Mo₄Ge₃Si₅ in P4mm / DFT (LDA) / average DOS within approximately ±0.4 eV of the Fermi level: 0.172 states/eV per atom
Ba4Cu3AuAs4 in Imm2 / GAM / average DOS within approximately ±0.4 eV of the Fermi level: 0.171 states/eV per atom
Y2CoZn in Fm-3m, Ni substituting for Co, 1 in 8 / DFT (LDA) / average DOS within approximately ±0.4 eV of the Fermi level: 0.763 states/eV per atom
Y3RhGe3 in P-1, As substituting for Ge (next to 1 Ge, 3 Rh and 5 Y), 1 in 12 / DFT-PBEsol / average DOS within approximately ±0.4 eV of the Fermi level: 0.550 states/eV per atom
YGa in Cmcm / DFT-r2SCAN / average DOS within approximately ±0.4 eV of the Fermi level: 0.671 states/eV per atom
Mn₃Fe₈Si₅ in Pm3̄m, neutral Si vacancy (site 2 of 3), 32-atom supercell / DFT-HSE06 / average DOS within approximately ±0.4 eV of the Fermi level: 0.378 states/eV per atom / near-E_F spin polarization: -27.72 % / total spin moment m_s of the cell: 51.9 μB / max. atomic spin moment m_s: 3.190 μB
YSc₂InN in P4/mmm / DFT (LDA) / average DOS within approximately ±0.4 eV of the Fermi level: 0.485 states/eV per atom
Hf₃TaNb₃C₇ in Cm / rev-vdW-DF2 / average DOS within approximately ±0.4 eV of the Fermi level: 0.281 states/eV per atom
SrRuIr₂Ga₄ in R3̄m, Ca on the Sr site, sublattice concentration 1/4 / HISS / average DOS within approximately ±0.4 eV of the Fermi level: 0.253 states/eV per atom
Zr₃O in R3̄c, W on the Zr site, W doping level: 4.17% / DFT-PBEsol / average DOS within approximately ±0.4 eV of the Fermi level: 0.652 states/eV per atom
Fe₆SiGe₂ in P31m, neutral Fe vacancy (13-fold site), 27-atom supercell / DFT-PBEsol / average DOS within approximately ±0.4 eV of the Fermi level: 0.746 states/eV per atom / near-E_F spin polarization: -54.01 % / total spin moment m_s of the cell: 33.79 μB / max. atomic spin moment m_s: 2.406 μB
Ta₃Nb₂Au in P4/mmm, neutral Au vacancy, 24-atom supercell / DFT-PBEsol / average DOS within approximately ±0.4 eV of the Fermi level: 0.986 states/eV per atom